DFT results

LaTiO3 [P3m1] | DFT-PBE | formation energy -3.03 eV per atom
Ba2CeRuO6 [Fm-3m, no. 225] | SevenNet-0 (machine-learned potential) | formation energy -2.53 eV per atom